amorphous InGaZnO4 bearing 6.9 OH groups per square nanometer, C atom (in C5H8InO3; bonded to O and 2 C; one of 2 alike) of the adsorbed product of the step O-In(acac)2* + H2O → O-In(OH)(acac)* + Hacac (earlier: In(acac)3 binds at O-H and loses acac as Hacac), at a coverage of 0.86/nm²
functional: r2SCAN ΔSCF on r2SCAN+rVV10 geometries
remark: not checked against measurements; one small patch, and a learned potential made the glass; the surface is metastable, as it has a lower form; the product may have lower forms
core-level C 1s binding-energy shift (relative to C bonded to O and 2 C in gaseous In(acac)3): -0.49 eV
initial-state part of the C 1s shift (relative to C bonded to O and 2 C in gaseous In(acac)3): 0.47 eV
final-state (screening) part of the C 1s shift (relative to C bonded to O and 2 C in gaseous In(acac)3): -0.96 eV

C (Fd-3m), O on C's site next to O on C's site, charge -2, atom: C with 1 O at 1.36 Å and 3 C at 1.51 to 1.58 Å, 1.4 Å from the defect
functional: HSE06 ΔSCF on r2SCAN geometries
remark: such values missed their lab check
core-level C 1s binding-energy shift (relative to the perfect crystal): -0.21 eV

hydroxylated α-Al2O3(0001), with 15.3 bridging OH per nm², C atom (bonded to H, O and 2 C; one of 4 alike) of intact adsorbed Hf(OiPr)4, coverage 0.73 per nm²
functional: HSE06 ΔSCF on r2SCAN+rVV10 geometries
remark: not checked against measurements
core-level C 1s binding-energy shift (relative to C bonded to H, O and 2 C in gaseous Hf(OiPr)4): -0.94 eV

SiO2(101) (α-cristobalite, single SiOH: 4.9 nm⁻²), C atom (in C2H6InO3; bonded to 3 H and In) of the adsorbed product of the step O-InMe2* + O3 → O-InMe(OOOMe)* (earlier: InMe3 binds at O-H and loses Me as CH4), at a coverage of 0.61/nm²
functional: PBEsol ΔSCF on r2SCAN+rVV10 geometries
remark: not checked against measurements; the product may have lower forms
core-level C 1s binding-energy shift (relative to C bonded to 3 H and In in gaseous InMe3): 0.51 eV

clean (10-10)-oriented AlN surface, C atom (bonded to H and 2 C, and to Al of the surface; one of 2 alike) of intact adsorbed RuCp2, at a coverage of 1.08/nm²
functional: HSE06 ΔSCF on r2SCAN+rVV10 geometries
remark: not checked against measurements; partly dissociated, with a bond stretched by over 18%
core-level C 1s binding-energy shift (relative to C bonded to H, 2 C and Ru in gaseous RuCp2): -0.70 eV

clean (100)-oriented MgO surface, C atom (bonded to 3 H and Al, and to Mg of the surface) of intact adsorbed AlMe3, at a coverage of 0.71/nm²
functional: PBEsol ΔSCF on r2SCAN+rVV10 geometries
remark: not checked against measurements
core-level C 1s binding-energy shift (relative to C bonded to 3 H and Al in gaseous AlMe3): -1.69 eV

bare NiSi(010), in the setting Pnma, whose b is the shortest axis, C atom (in CH3; bonded to 3 H, and to Si of the surface; one of 2 alike) of reacted InMe3 (split into CH3In (on Ni and Si) and 2 × CH3 (on Si)), coverage 0.89 per nm²
functional: r2SCAN ΔSCF on r2SCAN+rVV10 geometries
remark: not checked against measurements; the thin slab distorts; the surface is metastable, as it has a lower form; other products may be lower
core-level C 1s binding-energy shift (relative to C bonded to 3 H and In in gaseous InMe3, after adding the adsorbate-free surface's work function): -1.04 eV
initial-state part of the C 1s shift (relative to C bonded to 3 H and In in gaseous InMe3, after adding the adsorbate-free surface's work function): 0.97 eV
final-state (screening) part of the C 1s shift (relative to C bonded to 3 H and In in gaseous InMe3, after adding the adsorbate-free surface's work function): -2.01 eV

bare (111)-oriented rhodium surface, C atom (in CH3; bonded to 3 H, and to 3 Rh of the surface) of reacted AlMe2(OiPr) (split into C4H10AlO (on Rh) and CH3 (on Rh)), at a coverage of 1.01/nm²
functional: RPBE ΔSCF on r2SCAN+rVV10 geometries
remark: not checked against measurements; other products may be lower
core-level C 1s binding-energy shift (relative to C bonded to 3 H and Al in gaseous AlMe2(OiPr), after adding the adsorbate-free surface's work function): -0.48 eV